## monoclinic Ag₅Ti₂F₁₃ (space group C2/m, no. 12), ε_biax = +0.5% in the (001) plane
DFT (PBEsol) results
effective mass of electrons: 0.89 mₑ

## trigonal ordered Cd₀.₅Zn₀.₅S (space group P3m1, no. 156), keeping the CdZnSe₂ lattice
rev-vdW-DF2 results
remark: without LO-TO splitting
ω_max(Γ): 253 1/cm

## ordered In₀.₅Ga₀.₅S, sheet, biaxial strain ε∥ = +0.5%
DFT (PBEsol) results
hole eff. mass (directional harmonic avg.): 3.600 mₑ
ΔE vs. the undeformed cell: 0.249 meV/atom
mean in-plane 2D stress (positive = tensile): 0.459 N/m

## double perovskite Ba₂CaIrO₆
LAK results
remark: not the ground state
magnetic moment: 0.30 μB per atom

## InGa2Bi3 (space group I-4m2)
DFT (r2SCAN) results
calculated electronic band gap: 0.00 eV

## Zn2SeTe (space group R3m), +1% biaxial strain in the (0001) plane
DFT (PBEsol) results
calculated minimum direct band gap: 0.513 eV
observed: unstrained ZnSe0.5Te0.5 (alloy, F-43m): band gap = 2.3 eV

## tetragonal ordered MgSn₀.₅Si₀.₅N₂ (space group I4̄, no. 82), ε_biax = -1.5% in the (100) plane
DFT (PBEsol) results
ΔE vs. the undeformed cell: 3.914 meV/atom
average of the two in-plane principal stresses (tension taken as positive): -3.459 GPa

## Pb2NbSnO6 (space group I4mm)
DFT (PBEsol) results
mean density of states in a window of roughly ±0.2 eV centred on EF: 0.471 states/eV per atom

## monoclinic PtNiGe₂ (space group P2₁/m, no. 11), ε_biax = +1.5% in the (001) plane
DFT (PBEsol) results
mean density of states in a window of roughly ±0.2 eV centred on EF: 0.334 states/eV per atom
ΔE vs. the undeformed cell: 4.287 meV/atom
average of the two in-plane principal stresses (tension taken as positive): 3.341 GPa

## trigonal SnPtS₄ (space group P3̄m1, no. 164)
PET-OMAD-S+D3(BJ) (machine-learned potential) results
remark: doubtful: it relaxed to a cell whose proportions differ from the given one's by over 8%
elastic stiffness c44: 29.22 GPa
Poisson's ratio (Voigt–Reuss–Hill average): 0.273

## tetragonal La₄PbSb₂ (space group I4̄2d, no. 122), ε_biax = +1.6% in the (001) plane
DFT (PBE) results
V/N: 34.1 A^3/atom

## tetragonal ordered Hg₀.₅Zn₀.₅Te (space group P4̄m2, no. 115)
DFT (PBEsol) results
minimum optical phonon frequency ω_min at the Γ point (imaginary modes negative): 32.71 1/cm

## tetragonal ordered Sc₀.₅In₀.₅N (space group P4/mmm, no. 123), -1.5% uniaxial strain parallel to [100]
PET-MAD-S 1.6 (machine-learned potential) results
minimum optical phonon frequency ω_min at the Γ point (imaginary modes negative): 169.5 1/cm

## tetragonal YSc₄GaN₆ (space group P4mm, no. 99), under 3 GPa pressure
PET-MAD-S 1.6 (machine-learned potential) results
V/N: 11.5 A^3/atom

## rhombohedral ScIn₂GaO₆ (space group R3, no. 146), ε_biax = -0.75% in the (0001) plane
DFT (PBEsol) results
a: 5.307 Å
cell length c: 14.28 Å
crystal density: 6.298 g cm⁻³
nearest-neighbor distance averaged over all atoms: 2.037 Å
shortest bond length from Sc to its first coordination sphere: 2.070 Å
longest Sc–neighbour distance in the first coordination sphere: 2.175 Å

## tetragonal Y₂PtZn (space group P4/mmm, no. 123), ε_biax = +1% in the (001) plane
SevenNet-l3i5 (machine-learned potential) results
minimum optical phonon frequency ω_min at the Γ point (imaginary modes negative): 66.72 1/cm